Calculated properties

Crystal	Symmetry	Case	Theory	Remark	Result
BaZnIn3	I4mm	(100) surface, 9.4 Å film	PBEsol	-	work function φ 3.64 eV
rhombohedral Pt2BiSe3	R-3m, no. 166	-	HSE06+D3(BJ)	-	DOS near E_F (about ±0.4 eV) 0.358 states/eV per atom
tetragonal Hf4MnFe3	P4/mmm, no. 123	-	LDA	-	net magnetic moment μ 0.03 μB/atom
orthorhombic K2AuAgO4	Amm2, no. 38	-	PBEsol	doubtful	m_h* (harmonic average over directions) 2.522 m₀
tetragonal MgCr2Te4	I41/amd, no. 141	Co substituting for Cr, sublattice concentration 1/8	vdW-DF2	-	total magnetization of the cell 21 μB; maximum local spin moment 2.952 μB
hexagonal Sc3FeIn3Ge2	P-62m, no. 189	-	HSE06	-	calculated energy gap 0.00 eV
SnGe8Si3	Cm	-	LDA	-	calculated E_LUMO − E_HOMO 0.038 eV
monoclinic Ga8Al3	C2/m, no. 12	(100) slab, 12.8 Å thick	TM	-	work function φ 4.33 eV
tetragonal SrMgAg5	I-4m2, no. 119	-	HSE06	-	DOS near E_F (about ±0.2 eV) 0.338 states/eV per atom
Hf4NiSi	P4/mcc	Al substituting for Ni, 1 in 4	r2SCAN+rVV10	doubtful: it includes the strain energy of another functional's geometry	ΔE_sub 0.29 eV
δ-Pd2Al3	-	-	MVS	-	DOS near E_F (about ±0.4 eV) 0.221 states/eV per atom
In4Ga2P3Sb3	P1	neutral In vacancy (site 4 of 4), 36-atom cell, from the pure elements	r2SCAN	-	defect formation enthalpy ΔH_f 1.84 eV